First-principles data

Calculations on an O atom (neighbours Ga at 1.83 Å (which has 4 O), In at 1.99 Å (4 O), Zn at 2.04 Å (4 O); 2.85 Å from the defect) at an O vacancy (charge 0; the missing O was bonded to 2 In and 1 Zn; nearest metals In at 1.8 Å, Zn at 2.1 Å, In at 2.5 Å, Ga at 3.1 Å and Ga at 3.6 Å) in low-density amorphous InGaZnO4 (5.24 g/cm³) (1 eV broadening, energy scale calibrated to ZnO's measured peak) with LAK with a full core hole on r²SCAN geometries (remark: such values missed their lab check; a learned potential made the glass) yield an E_onset (O K-edge, σ = 0.25 Mb) of 530.59 eV, an O K-edge XAS intensity-weighted average energy (IWAE, 528–548 eV) of 538.40 eV, an O K-edge XANES peak energy (peak 1 of 4) of 531.1 eV, an E_peak (O K-edge XAS, 2nd of 4 peaks) of 534.9 eV, an energy position of peak 3 of 4 in the O K-edge absorption spectrum of 538.9 eV and a position of the 4th of 4 absorption peaks at the O K edge of 541.1 eV.

With r²SCAN with half a core hole, we obtain for an O atom (neighbours Ga at 1.87 Å (which has 4 O), Ga at 1.89 Å (4 O), In at 2.11 Å (5 O); 2.23 Å from the defect) at an O vacancy (charge 0; the missing O was bonded to 3 Ga; nearest metals Ga at 1.5 Å, Ga at 1.6 Å, Ga at 2.3 Å, In at 3.1 Å and Ga at 3.4 Å) in amorphous In-Ga oxide (In:Ga = 1:5) (1 eV broadening, energy scale calibrated to ZnO's measured peak) (remark: such values missed their lab check; a learned potential made the glass) an E_onset (O K-edge, σ = 0.25 Mb) of 532.11 eV, an O K-edge XAS intensity-weighted average energy (IWAE, 528–548 eV) of 539.10 eV, an O K-edge XANES peak energy (peak 1 of 3) of 533.2 eV, an E_peak (O K-edge XAS, 2nd of 3 peaks) of 536.5 eV and an energy position of peak 3 of 3 in the O K-edge absorption spectrum of 542.8 eV.

With r²SCAN with half a core hole, we obtain for an O atom (neighbours Zn at 1.97 Å (which has 4 O), In at 2.10 Å (5 O), In at 2.13 Å (6 O), Zn at 2.19 Å (5 O)) in amorphous In-Ga-Zn-O (In:Ga:Zn = 2:1:3) (defect-free, quenched sample 6, 1 eV broadening, energy scale calibrated to ZnO's measured peak) (remark: such values missed their lab check; a learned potential made the glass) an E_onset (O K-edge, σ = 0.25 Mb) of 531.93 eV, an O K-edge XAS intensity-weighted average energy (IWAE, 528–548 eV) of 538.42 eV, an O K-edge XANES peak energy (peak 1 of 3) of 534.8 eV, an E_peak (O K-edge XAS, 2nd of 3 peaks) of 537.1 eV and an energy position of peak 3 of 3 in the O K-edge absorption spectrum of 544.8 eV.

Calculations on an O atom (neighbours Ga at 1.90 Å (which has 4 O), Ga at 1.93 Å (5 O), Ga at 2.01 Å (5 O), Zn at 2.05 Å (4 O); 2.34 Å from the defect) at an O vacancy (charge 0; the missing O was bonded to 1 In, 1 Ga and 2 Zn; nearest metals Zn at 1.7 Å, In at 1.7 Å, Zn at 1.8 Å, Ga at 2.4 Å and Ga at 3.6 Å) in amorphous In-Ga-Zn-O (In:Ga:Zn = 1:4:1) (1 eV broadening, energy scale calibrated to ZnO's measured peak) with r²SCAN with a full core hole (remark: such values missed their lab check; a learned potential made the glass) yield an E_onset (O K-edge, σ = 0.25 Mb) of 533.02 eV, an O K-edge XAS intensity-weighted average energy (IWAE, 528–548 eV) of 539.25 eV, an O K-edge XANES peak energy (peak 1 of 3) of 534.9 eV, an E_peak (O K-edge XAS, 2nd of 3 peaks) of 541.9 eV and an energy position of peak 3 of 3 in the O K-edge absorption spectrum of 544.7 eV.

With r²SCAN with a full core hole, we obtain for an O atom (neighbours Zn at 1.85 Å (which has 3 O), Zn at 1.94 Å (4 O), Zn at 1.95 Å (4 O)) in Ga-Zn-O in the amorphous phase (Ga:Zn at. ratio 1:5) (defect-free, quenched sample 1, 1 eV broadening, energy scale calibrated to ZnO's measured peak) (remark: such values missed their lab check; a learned potential made the glass) an E_onset (O K-edge, σ = 0.25 Mb) of 531.46 eV, an O K-edge XAS intensity-weighted average energy (IWAE, 528–548 eV) of 538.50 eV, an O K-edge XANES peak energy (peak 1 of 5) of 534.4 eV, an E_peak (O K-edge XAS, 2nd of 5 peaks) of 538.0 eV, an energy position of peak 3 of 5 in the O K-edge absorption spectrum of 540.3 eV and a position of the 4th of 5 absorption peaks at the O K edge of 544.4 eV.

With LAK with a full core hole on r²SCAN geometries, we obtain for an O atom (neighbours Zn at 2.00 Å (which has 4 O), Zn at 2.01 Å (4 O), In at 2.15 Å (6 O), Zn at 2.20 Å (5 O)) in amorphous In-Zn oxide (In:Zn = 2:1) (defect-free, quenched sample 2, 1 eV broadening, energy scale calibrated to ZnO's measured peak) (remark: such values missed their lab check; a learned potential made the glass) an E_onset (O K-edge, σ = 0.25 Mb) of 531.71 eV, an O K-edge XAS intensity-weighted average energy (IWAE, 528–548 eV) of 538.21 eV, an O K-edge XANES peak energy (peak 1 of 4) of 533.7 eV, an E_peak (O K-edge XAS, 2nd of 4 peaks) of 537.9 eV, an energy position of peak 3 of 4 in the O K-edge absorption spectrum of 541.2 eV and a position of the 4th of 4 absorption peaks at the O K edge of 546.3 eV.

With r²SCAN with half a core hole, we obtain for an O atom (neighbours Ga at 1.83 Å (which has 4 O), In at 2.07 Å (6 O), In at 2.19 Å (5 O)) in amorphous In-Ga-Zn-O (In:Ga:Zn = 2:3:1) (defect-free, quenched sample 6, 1 eV broadening, energy scale calibrated to ZnO's measured peak) (remark: such values missed their lab check; a learned potential made the glass) an E_onset (O K-edge, σ = 0.25 Mb) of 531.68 eV, an O K-edge XAS intensity-weighted average energy (IWAE, 528–548 eV) of 538.86 eV, an O K-edge XANES peak energy (peak 1 of 4) of 534.1 eV, an E_peak (O K-edge XAS, 2nd of 4 peaks) of 538.4 eV, an energy position of peak 3 of 4 in the O K-edge absorption spectrum of 541.2 eV and a position of the 4th of 4 absorption peaks at the O K edge of 544.2 eV.

Calculations on an O atom (of a hydroxyl; neighbours Ga at 1.90 Å (which has 4 O), In at 2.21 Å (6 O); H at 0.976 Å; 0.98 Å from the defect) at interstitial H (charge +1; as a hydroxyl; nearest metals Ga at 2.4 Å, Ga at 2.7 Å, In at 2.8 Å, Ga at 3.1 Å and Ga at 3.4 Å) in amorphous In-Ga-Zn-O (In:Ga:Zn = 3:2:1) (1 eV broadening, energy scale calibrated to ZnO's measured peak) with LAK with a full core hole on r²SCAN geometries (remark: such values missed their lab check; a learned potential made the glass) yield an E_onset (O K-edge, σ = 0.25 Mb) of 533.93 eV, an O K-edge XAS intensity-weighted average energy (IWAE, 528–548 eV) of 539.27 eV, an O K-edge XANES peak energy (peak 1 of 2) of 536.4 eV and an E_peak (O K-edge XAS, 2nd of 2 peaks) of 538.3 eV.

With LAK with a full core hole on r²SCAN geometries, we obtain for the mean spectrum of 64 random O atoms in amorphous In-Ga-Zn-O (In:Ga:Zn = 1:3:6) (defect-free, 1 eV broadening, energy scale calibrated to ZnO's measured peak) (remark: such values missed their lab check; a learned potential made the glass) an E_onset (O K-edge, σ = 0.25 Mb) of 532.10 eV, an O K-edge XAS intensity-weighted average energy (IWAE, 528–548 eV) of 538.54 eV and an O K-edge absorption peak energy (single peak) of 534.8 eV.

With LAK with a full core hole on r²SCAN geometries, we obtain for an O atom (neighbours Ga at 1.86 Å (which has 4 O), Ga at 1.88 Å (4 O), In at 2.10 Å (6 O); 2.23 Å from the defect) at an O vacancy (charge 0; the missing O was bonded to 3 In and 1 Ga; nearest metals In at 1.7 Å, Ga at 2.1 Å, In at 2.3 Å, In at 2.4 Å and Ga at 3.0 Å) in In-Ga-O in the amorphous phase (In:Ga at. ratio 1:2) (1 eV broadening, energy scale calibrated to ZnO's measured peak) (remark: such values missed their lab check; a learned potential made the glass) an E_onset (O K-edge, σ = 0.25 Mb) of 532.50 eV, an O K-edge XAS intensity-weighted average energy (IWAE, 528–548 eV) of 538.83 eV, an O K-edge XANES peak energy (peak 1 of 3) of 534.9 eV, an E_peak (O K-edge XAS, 2nd of 3 peaks) of 538.7 eV and an energy position of peak 3 of 3 in the O K-edge absorption spectrum of 546.2 eV.

With LAK with a full core hole on r²SCAN geometries, we obtain for the O atom (of those within 4 Å) whose 1s level changes most at an O vacancy (charge 0) in amorphous In-Ga-Zn-O (In:Ga:Zn = 2:1:1) (remark: such values missed their lab check; a learned potential made the glass; some sites may ionize in a larger cell; some sites include a lasting rearrangement of the glass) a ⟨E_onset⟩ of the O K edge (mean of 33 sites, σ_abs = 0.25 Mb, broadening 1 eV, aligned to exp. ZnO peak) of 531.36 eV, a lower end of the range of oxygen K-edge onsets across 33 sites (defined at 0.25 Mb, 1 eV spectral broadening, energy axis calibrated with the measured ZnO peak) of 530.45 eV, an upper end of the range of oxygen K-edge onsets across 33 sites (defined at 0.25 Mb, 1 eV spectral broadening, energy axis calibrated with the measured ZnO peak) of 532.21 eV, a 1σ(E_onset) for O K-edge absorption over 33 sites of 0.39 eV, a mean O K-edge onset energy of the 4 sites coordinated by 2 In and 1 Ga (at a cross section of 0.25 Mb, 1 eV broadening, aligned to the experimental ZnO peak) of 531.71 eV and a 6-site average of the K-shell photoabsorption threshold Eth of O in a coordination environment of 2 In, 1 Ga and 1 Zn (0.25 Mb crossing, 1 eV smearing, calibrated to the experimental ZnO peak position) of 531.65 eV.

With r²SCAN with a full core hole, we obtain for an O atom (neighbours In at 2.09 Å (which has 6 O), In at 2.11 Å (6 O), In at 2.19 Å (5 O); 3.45 Å from the defect) at an O vacancy (charge 0; the missing O was bonded to 4 In; nearest metals In at 2.1 Å, In at 2.2 Å, In at 2.6 Å, In at 2.7 Å and Zn at 3.3 Å) in In-Zn-O in the amorphous phase (In:Zn at. ratio 5:1) (1 eV broadening, energy scale calibrated to ZnO's measured peak) (remark: such values missed their lab check; a learned potential made the glass; the structure isn't a minimum in HSE06) an E_onset (O K-edge, σ = 0.25 Mb) of 530.48 eV, an O K-edge XAS intensity-weighted average energy (IWAE, 528–548 eV) of 538.22 eV, an O K-edge XANES peak energy (peak 1 of 2) of 532.7 eV and an E_peak (O K-edge XAS, 2nd of 2 peaks) of 539.5 eV.

With r²SCAN with a full core hole, we obtain for an O atom (neighbours Zn at 1.90 Å (which has 4 O), Zn at 2.07 Å (4 O), In at 2.24 Å (5 O), In at 2.26 Å (6 O)) in amorphous In-Zn oxide (In:Zn = 1:2) (defect-free, quenched sample 4, 1 eV broadening, energy scale calibrated to ZnO's measured peak) (remark: such values missed their lab check; a learned potential made the glass) an E_onset (O K-edge, σ = 0.25 Mb) of 531.63 eV, an O K-edge XAS intensity-weighted average energy (IWAE, 528–548 eV) of 538.29 eV, an O K-edge XANES peak energy (peak 1 of 3) of 533.2 eV, an E_peak (O K-edge XAS, 2nd of 3 peaks) of 537.4 eV and an energy position of peak 3 of 3 in the O K-edge absorption spectrum of 545.3 eV.

Calculations on an O atom (neighbours Ga at 1.85 Å (which has 4 O), In at 2.10 Å (5 O), In at 2.18 Å (6 O); 3.98 Å from the defect) at an O vacancy (charge +2; the missing O was bonded to 3 Ga; nearest metals Ga at 2.0 Å, Ga at 2.2 Å, Ga at 2.3 Å, Ga at 3.2 Å and In at 3.5 Å) in In-Ga-O in the amorphous phase (In:Ga at. ratio 1:1) (1 eV broadening, energy scale calibrated to ZnO's measured peak) with r²SCAN with half a core hole (remark: such values missed their lab check; a learned potential made the glass) yield an E_onset (O K-edge, σ = 0.25 Mb) of 531.35 eV, an O K-edge XAS intensity-weighted average energy (IWAE, 528–548 eV) of 538.57 eV, an O K-edge XANES peak energy (peak 1 of 5) of 532.8 eV, an E_peak (O K-edge XAS, 2nd of 5 peaks) of 534.2 eV, an energy position of peak 3 of 5 in the O K-edge absorption spectrum of 537.4 eV and a position of the 4th of 5 absorption peaks at the O K edge of 538.7 eV.

With r²SCAN with a full core hole, we obtain for an O atom (neighbours Ga at 1.77 Å (which has 4 O), Ga at 1.85 Å (3 O), Zn at 2.20 Å (5 O); 3.14 Å from the defect) at an O vacancy (charge 0; the missing O was bonded to 2 Ga and 2 Zn; nearest metals Ga at 1.6 Å, Ga at 1.8 Å, Zn at 2.5 Å, Zn at 2.6 Å and Zn at 2.8 Å) in Ga-Zn-O in the amorphous phase (Ga:Zn at. ratio 2:1) (1 eV broadening, energy scale calibrated to ZnO's measured peak) (remark: such values missed their lab check; a learned potential made the glass) an E_onset (O K-edge, σ = 0.25 Mb) of 531.55 eV, an O K-edge XAS intensity-weighted average energy (IWAE, 528–548 eV) of 538.92 eV, an O K-edge XANES peak energy (peak 1 of 4) of 533.9 eV, an E_peak (O K-edge XAS, 2nd of 4 peaks) of 535.8 eV, an energy position of peak 3 of 4 in the O K-edge absorption spectrum of 538.2 eV and a position of the 4th of 4 absorption peaks at the O K edge of 546.6 eV.

With LAK with a full core hole on r²SCAN geometries, we obtain for an O atom (neighbours Zn at 1.96 Å (which has 4 O), Zn at 2.00 Å (4 O), Zn at 2.01 Å (4 O), Zn at 2.03 Å (5 O)) in Ga-Zn-O in the amorphous phase (Ga:Zn at. ratio 1:2) (defect-free, quenched sample 7, 1 eV broadening, energy scale calibrated to ZnO's measured peak) (remark: such values missed their lab check; a learned potential made the glass) an E_onset (O K-edge, σ = 0.25 Mb) of 531.67 eV, an O K-edge XAS intensity-weighted average energy (IWAE, 528–548 eV) of 538.60 eV, an O K-edge XANES peak energy (peak 1 of 4) of 533.6 eV, an E_peak (O K-edge XAS, 2nd of 4 peaks) of 535.6 eV, an energy position of peak 3 of 4 in the O K-edge absorption spectrum of 540.0 eV and a position of the 4th of 4 absorption peaks at the O K edge of 542.6 eV.

Calculations on an O atom (neighbours Zn at 1.94 Å (which has 4 O), Zn at 1.94 Å (4 O), In at 2.14 Å (6 O); 3.61 Å from the defect) at an O vacancy (charge 0; the missing O was bonded to 1 In and 3 Zn; nearest metals In at 1.8 Å, Zn at 1.9 Å, Zn at 2.1 Å, Zn at 2.7 Å and Zn at 3.7 Å) in amorphous In-Ga-Zn-O (In:Ga:Zn = 5:1:6) (1 eV broadening, energy scale calibrated to ZnO's measured peak) with r²SCAN with a full core hole (remark: such values missed their lab check; a learned potential made the glass) yield an E_onset (O K-edge, σ = 0.25 Mb) of 531.47 eV, an O K-edge XAS intensity-weighted average energy (IWAE, 528–548 eV) of 538.31 eV, an O K-edge XANES peak energy (peak 1 of 4) of 534.0 eV, an E_peak (O K-edge XAS, 2nd of 4 peaks) of 537.5 eV, an energy position of peak 3 of 4 in the O K-edge absorption spectrum of 542.9 eV and a position of the 4th of 4 absorption peaks at the O K edge of 545.4 eV.

With LAK with a full core hole on r²SCAN geometries, we obtain for an O atom (neighbours Ga at 1.83 Å (which has 4 O), Ga at 1.85 Å (4 O), Ga at 1.86 Å (5 O); 2.79 Å from the defect) at an O vacancy (charge +2; the missing O was bonded to 2 Ga; nearest metals Ga at 2.5 Å, Ga at 2.9 Å, Ga at 3.2 Å, Ga at 3.4 Å and Ga at 3.6 Å) in glassy Ga2O3 (1 eV broadening, energy scale calibrated to ZnO's measured peak) (remark: such values missed their lab check; a learned potential made the glass; includes a lasting rearrangement of the glass) an E_onset (O K-edge, σ = 0.25 Mb) of 533.39 eV, an O K-edge XAS intensity-weighted average energy (IWAE, 528–548 eV) of 538.93 eV, an O K-edge XANES peak energy (peak 1 of 3) of 534.9 eV, an E_peak (O K-edge XAS, 2nd of 3 peaks) of 537.3 eV and an energy position of peak 3 of 3 in the O K-edge absorption spectrum of 541.3 eV.

Calculations on an O atom (of a hydroxyl; neighbours In at 2.19 Å (which has 5 O), In at 2.27 Å (6 O), In at 2.29 Å (6 O); H at 0.987 Å; 0.99 Å from the defect) at interstitial H (charge +1; as a hydroxyl; nearest metals In at 2.6 Å, In at 2.7 Å, In at 2.8 Å, Zn at 3.0 Å and In at 3.1 Å) in In-Zn-O in the amorphous phase (In:Zn at. ratio 1:1) (1 eV broadening, energy scale calibrated to ZnO's measured peak) with LAK with a full core hole on r²SCAN geometries (remark: such values missed their lab check; a learned potential made the glass) yield an E_onset (O K-edge, σ = 0.25 Mb) of 533.11 eV, an O K-edge XAS intensity-weighted average energy (IWAE, 528–548 eV) of 539.45 eV, an O K-edge XANES peak energy (peak 1 of 3) of 534.7 eV, an E_peak (O K-edge XAS, 2nd of 3 peaks) of 536.8 eV and an energy position of peak 3 of 3 in the O K-edge absorption spectrum of 540.9 eV.

Calculations on an O atom (neighbours In at 2.08 Å (which has 6 O), In at 2.08 Å (6 O), In at 2.13 Å (5 O)) in amorphous In-Ga-Zn-O (In:Ga:Zn = 4:1:1) (defect-free, quenched sample 5, 1 eV broadening, energy scale calibrated to ZnO's measured peak) with LAK with a full core hole on r²SCAN geometries (remark: such values missed their lab check; a learned potential made the glass) yield an E_onset (O K-edge, σ = 0.25 Mb) of 531.40 eV, an O K-edge XAS intensity-weighted average energy (IWAE, 528–548 eV) of 537.85 eV, an O K-edge XANES peak energy (peak 1 of 2) of 533.3 eV and an E_peak (O K-edge XAS, 2nd of 2 peaks) of 538.3 eV.

With LAK with a full core hole on r²SCAN geometries, we obtain for an O atom (of a hydroxyl; neighbours Ga at 1.88 Å (which has 4 O), Zn at 1.94 Å (4 O); H at 0.981 Å; 0.98 Å from the defect) at interstitial H (charge +1; as a hydroxyl; nearest metals Zn at 2.3 Å, Zn at 2.3 Å, Ga at 2.4 Å, Zn at 2.5 Å and Ga at 3.0 Å) in Ga-Zn-O in the amorphous phase (Ga:Zn at. ratio 1:1) (1 eV broadening, energy scale calibrated to ZnO's measured peak) (remark: such values missed their lab check; a learned potential made the glass) an E_onset (O K-edge, σ = 0.25 Mb) of 534.07 eV, an O K-edge XAS intensity-weighted average energy (IWAE, 528–548 eV) of 539.65 eV, an O K-edge XANES peak energy (peak 1 of 2) of 537.6 eV and an E_peak (O K-edge XAS, 2nd of 2 peaks) of 547.0 eV.

Calculations on an O atom (neighbours Ga at 1.86 Å (which has 4 O), In at 2.14 Å (6 O), Zn at 2.15 Å (5 O), In at 2.17 Å (6 O)) in amorphous In-Ga-Zn-O (In:Ga:Zn = 3:1:1) (defect-free, quenched sample 8, 1 eV broadening, energy scale calibrated to ZnO's measured peak) with LAK with a full core hole on r²SCAN geometries (remark: such values missed their lab check; a learned potential made the glass) yield an E_onset (O K-edge, σ = 0.25 Mb) of 532.61 eV, an O K-edge XAS intensity-weighted average energy (IWAE, 528–548 eV) of 538.31 eV, an O K-edge XANES peak energy (peak 1 of 3) of 534.6 eV, an E_peak (O K-edge XAS, 2nd of 3 peaks) of 536.0 eV and an energy position of peak 3 of 3 in the O K-edge absorption spectrum of 538.1 eV.

With r²SCAN with half a core hole, we obtain for an O atom (neighbours Zn at 1.95 Å (which has 4 O), Ga at 2.15 Å (5 O), In at 2.18 Å (6 O), In at 2.24 Å (6 O); 3.5 Å from the defect) at an O vacancy (charge 0; the missing O was bonded to 2 Ga and 1 Zn; nearest metals Ga at 1.3 Å, Zn at 1.9 Å, Ga at 2.7 Å, Zn at 2.8 Å and In at 3.4 Å) in amorphous In-Ga-Zn-O (In:Ga:Zn = 2:1:2) (1 eV broadening, energy scale calibrated to ZnO's measured peak) (remark: such values missed their lab check; a learned potential made the glass; includes a lasting rearrangement of the glass) an E_onset (O K-edge, σ = 0.25 Mb) of 531.62 eV, an O K-edge XAS intensity-weighted average energy (IWAE, 528–548 eV) of 538.34 eV, an O K-edge XANES peak energy (peak 1 of 3) of 534.1 eV, an E_peak (O K-edge XAS, 2nd of 3 peaks) of 538.3 eV and an energy position of peak 3 of 3 in the O K-edge absorption spectrum of 540.8 eV.

With LAK with a full core hole on r²SCAN geometries, we obtain for an O atom (neighbours In at 2.04 Å (which has 4 O), In at 2.07 Å (5 O), In at 2.13 Å (5 O); 2.83 Å from the defect) at an O vacancy (charge +2; the missing O was bonded to 3 In; nearest metals In at 2.3 Å, In at 2.4 Å, In at 3.3 Å, In at 3.4 Å and In at 4.0 Å) in amorphous In2O3 (1 eV broadening, energy scale calibrated to ZnO's measured peak) (remark: such values missed their lab check; a learned potential made the glass; includes a lasting rearrangement of the glass) an E_onset (O K-edge, σ = 0.25 Mb) of 531.45 eV, an O K-edge XAS intensity-weighted average energy (IWAE, 528–548 eV) of 538.30 eV, an O K-edge XANES peak energy (peak 1 of 3) of 533.1 eV, an E_peak (O K-edge XAS, 2nd of 3 peaks) of 537.2 eV and an energy position of peak 3 of 3 in the O K-edge absorption spectrum of 542.3 eV.

With r²SCAN with half a core hole, we obtain for the mean spectrum of 8 random O atoms in In-Ga-O in the amorphous phase (In:Ga at. ratio 2:1) (defect-free, quenched sample 6, 1 eV broadening, energy scale calibrated to ZnO's measured peak) (remark: such values missed their lab check; a learned potential made the glass) an E_onset (O K-edge, σ = 0.25 Mb) of 531.54 eV, an O K-edge XAS intensity-weighted average energy (IWAE, 528–548 eV) of 538.57 eV, an O K-edge XANES peak energy (peak 1 of 2) of 533.4 eV and an E_peak (O K-edge XAS, 2nd of 2 peaks) of 538.5 eV.

Calculations on an O atom (neighbours Ga at 1.79 Å (which has 4 O), Ga at 1.81 Å (4 O)) in Ga-Zn-O in the amorphous phase (Ga:Zn at. ratio 5:1) (defect-free, quenched sample 3, 1 eV broadening, energy scale calibrated to ZnO's measured peak) with LAK with a full core hole on r²SCAN geometries (remark: such values missed their lab check; a learned potential made the glass) yield an E_onset (O K-edge, σ = 0.25 Mb) of 531.58 eV, an O K-edge XAS intensity-weighted average energy (IWAE, 528–548 eV) of 538.28 eV, an O K-edge XANES peak energy (peak 1 of 2) of 533.5 eV and an E_peak (O K-edge XAS, 2nd of 2 peaks) of 537.5 eV.